{"compound": "thallium strontium iron oxide (TlSr2FeO5)", "space_group": "Cmc2_1, No. 36", "method": "r2SCAN+U", "splitting between the top valence band and the next same-spin band [eV]": 0.01}
{"compound": "intermetallic In5Ga4Bi2", "space_group": "C2/m, No. 12", "method": "r2SCAN", "ωp [eV]": 4.77, "rms band velocity at the Fermi level [×10⁵ m/s]": 8.22, "figure of merit ρ0λ [×10⁻¹⁶ Ω m²]": 18.8, "minimum unscreened plasma frequency [eV]": 4.07, "largest principal plasma frequency [eV]": 5.13, "best-axis ρλ [×10⁻¹⁶ Ω m²]": 16.5}
{"compound": "Zn(H2SO4)2(HSO4)2", "space_group": "P21/c", "method": "r2SCAN+rVV10", "calculated Eg [eV]": 6.30}
{"compound": "intermetallic Am2Bi", "space_group": "I4/mmm, No. 139", "method": "r2SCAN+rVV10", "Am–Bi nearest-neighbor distance [Å]": 3.27, "closest Am–Am contact distance [Å]": 3.33}